Formula & Symmetry & System & Theory & Remark & Result \\
\hline
free-standing wurtzite (P6_3mc) ZnO(0001) slab with 7 cation layers & - & 2×2 cell, with 2 × (OH⁻ added on the positive face and H⁺ added on the negative face) per 36 Å² cell & one-shot HSE06 on r2SCAN+rVV10 orbitals and geometries & not checked against measurements & specific surface energy (mean of both faces, relative to the crystal and free H2O at 0 K) 0.44 J m-2; excess energy over bulk wurtzite (space group P63mc) and isolated H2O at 0 K 71.5 meV per cation \\
molybdenum (Mo) & Im-3m & N_i–N_i defect pair, 108-site supercell, 3.68 Å apart, sharing 1 host neighbour, each N beside 6 Mo & PBEsol on rescaled r2SCAN geometries & not checked against measurements; the interaction reaches far, so further shells and periodic images may matter & E_bind (> 0 attractive, < 0 repulsive) 0.325 eV \\
CH4* on Ni/Si-terminated NiSi(111) precovered with 5.2 CH3/nm² & - & 1.16 nm² cell & rev-vdW-DF2 & this method missed its lab check on clean surfaces & surface binding energy of the adsorbate, E_b (negative if bound) -0.17 eV; shift in adsorption energy vs. the clean surface (positive if weaker) -0.01 eV \\
an O vacancy near the interface of GeO2 on Ge(110) & - & 3.3 Å into the amorphous GeO2 from interface 1, at a site bonded to 2 Ge, Fermi level at the VBM of Ge, against O2 molecules & HSE06 hybrid DFT & one site in one model; not checked against measurements & defect formation energy in charge state 0 2.69 eV \\
HF-induced splitting of the Si–N bond in a water-solvated silicon nitride cluster (Si(NH2)2(OH)-NHSiH3) & - & 4 further explicit waters, etchant at 1 mol/L, associative path & LC-ωPBE-D3(BJ)/SMD//B3LYP-D4 & this method missed its lab check; the change with temperature is unreliable; probably overstates the barrier, as another protonated group would leave first; ωB97M-V's Si-N barriers are far below those from measured etch rates & log10(k_Eyring/s⁻¹) per bond at 80 °C with 1 mol/L etchant 5.2 \\
low quartz (silica) & - & (Sn_Si–Sn_Si) defect complex, charge -1, spin 1/2, about C1 symmetry, nucleus: O with 1 Si at 1.60 Å and 1 Sn at 1.97 Å, 3.86 Å from the atom with the most spin & PBEsol on HSE06 geometries & a lower, rearranged state exists & isotropic ¹⁷O hyperfine constant A_iso -72.1 MHz; ¹⁷O anisotropic hfi parameter (A∥ − a)/2 -14.5 MHz; eQV_zz/h at the ¹⁷O nucleus -4.73 MHz; integrated spin magnetization in the atom's Voronoi volume 0.099 electrons \\
SiH2CH3 adsorbate on Si-terminated Mo3Si(110) bearing 11.1 C atoms nm⁻² & - & 1.35 nm² cell & rev-vdW-DF2 & the surface itself rearranges; the layer rearranges into a lower form than its reference; may include a further rebuilding of the surface & minimum Si(ads)-Si(surf) bond distance 2.35 Å; internal C-H bond length of the adsorbate 1.10 Å; internal C-Si bond length of the adsorbate 1.88 Å; internal Si-H bond length of the adsorbate 1.50 Å \\
amorphous In-Zn mixed oxide with a molar In-to-Zn ratio of 5:1 & - & O atom (neighbours In at 2.11 Å (which has 5 O), In at 2.16 Å (5 O), In at 2.18 Å (6 O), In at 2.49 Å (6 O); 3.35 Å from the defect) at an O vacancy with one H 2.8 Å away (charge -1; as H on metal; the missing O was bonded to 2 In and 1 Zn; the metals nearest to the vacant site are In at 1.8 Å, Zn at 1.9 Å, In at 2.5 Å, Zn at 2.7 Å and In at 3.6 Å) & r2SCAN meta-GGA & not checked against measurements; a learned potential made the glass; it may ionize in a larger cell; metals trap two of the electrons, and in HSE06 such forms are almost never as stable as charge +1; without the cell's charged background, about 0.2 eV higher per unit of positive charge; with the core hole its sign may differ & O 1s binding energy shift without final-state effects, relative to the O average in the defect-free film -0.08 eV; initial-state oxygen 1s core-electron binding energy minus that of the same atom without the defect 0.43 eV \\
amorphous indium tin zinc oxide (In:Sn:Zn = 1:1:1 in atomic ratio) with interstitial hydrogen & - & Fermi level at the conduction band minimum, against ½H2 & DD-PBE0 & a learned potential made the glass; not checked against measurements & SD of E_form over sites (charge state +1) 0.19 eV; standard deviation of E_form across sites for q = -1 (only the hydride included at q = -1) 0.54 eV \\
3C-gallium phosphide & - & (N_P–S_P) defect complex, charge 0, spin 1/2, about Cs symmetry, nucleus: P with 4 Ga at 2.35 to 2.43 Å, 2.43 Å from the atom with the most spin, mean of 2 alike & PBEsol on HSE06 geometries & this charge is never the stable one; the isotropic part lacks core polarization; in a test radical the isotropic part was over 25% off the all-electron value & isotropic ³¹P hyperfine coupling constant 79.9 MHz; axial hyperfine parameter b of phosphorus-31 (with A∥ = a + 2b) 9.68 MHz \\
bare Rh(111) & - & ordered monolayer of the carboxylic acid C13H23F3O2 (R-COOH → RCOO* + ½ H2, R = 12,12,12-trifluorododecyl), 4.02 molecules per nm², 1 per cell & rev-vdW-DF2 & this kind of calculation missed its lab check; such changes were mostly too negative & ΔΦ -0.21 eV \\
a-InGaZnO (In:Ga:Zn = 1:4:1) & - & O atom (bonded to 3 Ga; to 2 Ga without the defect; 3.47 Å from the defect) at an O vacancy (charge 0; the missing O was bonded to 3 Ga; nearest metals Ga at 1.4 Å, Ga at 1.7 Å, Ga at 2.0 Å, Ga at 3.3 Å and Ga at 3.7 Å) & HSE06 on r2SCAN geometries & such values missed their lab check; a learned potential made the glass; includes a lasting rearrangement of the glass & ¹⁷O C_Q 5.67 MHz \\
an intermediate of the gas-phase insertion MoO2Br2 + SiHCl → MoO2(SiHBrCl)Br & - & singlet, with both the old and the new bonds & ωB97M-V//ωB97X-D3(BJ) & not checked against measurements & H_rel (298 K, separated reactants as zero) -142.8 kJ mol⁻¹ \\
wurtzite beryllium oxide & - & point defect Nb_Be & r2SCAN with HSE06 band edges & less sure for a partly filled d or f shell; the host's gap may be too narrow & E(+1/0) - E_VBM 6.51 eV; donor ionization energy (+1/0) 3.06 eV; acceptor ionization energy (0/-1) 7.55 eV; E_CBM - E(0/-1) 2.01 eV \\
clean β-Ga2O3(010) surface & - & S atom (bonded to H and C, and to Ga of the surface; donating an H bond to O) of intact adsorbed EtSH, coverage 0.73 per nm² & r2SCAN+rVV10 & the surface is metastable, as it has a lower form; at best metastable, as a reacted form is lower & S–H bond length 1.38 Å; S–C bond length 1.83 Å; adsorbate–substrate bond distance d(S–Ga) 2.38 Å; r(H···O) as hydrogen-bond donor 1.78 Å; height h above the top non-H atom of the adsorbate-free slab 1.9 Å \\
reaction 1/2 [Cu(iPr-amd)]2(g) + 1/2 [Al(N(CH3)2)3]2(g) → Cu(s) + Al(N(CH3)2)2(iPr-amd)(g) + CH3NCH2(g) + 1/2 H2(g) & - & iPr-amd: N,N'-diisopropylacetamidinate & ωB97M-V with measured sublimation enthalpies & this method missed its lab check & 298 K reaction enthalpy 0.47 eV \\